DFT results

Calculations on KAu3S2 (potassium gold sulfide) (space group #12) (-0.75% biaxial strain parallel to (001)) with GGA-PBE yield an a of 19.13 Å, a cell parameter along the b axis of 4.419 Å, a lattice parameter c of 8.724 Å, a volumetric mass density of 6.903 g/cm3, an average nearest-neighbor distance ⟨d_NN⟩ of 2.486 Å and a shortest bond length from K to its first coordination sphere of 3.248 Å.
With GGA-PBEsol, we obtain for Sr3Ti2SnO9 (strontium titanium tin oxide) (space group #123) (+2.4% axial strain along [100] at fixed cross-section) a m_e* of 0.63 m_0.
As measured, Ga0.75Al0.25As (alloy, F-43m) has a band gap of 1.81 eV (film, 300 K, direct, reflectivity). Calculations on luzonite Ga3AlAs4 with HSE06+D3(BJ)-ATM yield a calculated electronic band gap of 1.6 eV.
Calculations on ScPbSe2I (space group #119) with MACE-MPA-0 (machine-learned potential) yield an elastic constant C44 of 9.26 GPa.
With r²SCAN, we obtain for Ga6N5P (space group #8) a mean atomic volume of 13 Å³/atom.
With DFT-LDA, we obtain for OsRh3B8 (osmium rhodium boride) (space group #38) (-0.8% biaxial strain parallel to (001)) a calculated electronic band gap of 0.0 eV.
Calculations on PdNi3Ge4 (space group Pm) with PET-OMat-S (machine-learned potential) (remark: without LO-TO splitting) yield a highest-frequency Γ mode without LO–TO splitting of 263 1/cm.
With LAK, we obtain for ferroelectric orthorhombic hafnium oxide (shear strain of +3% between the [100] and [010] directions) a m_e* of 1.98 m_0.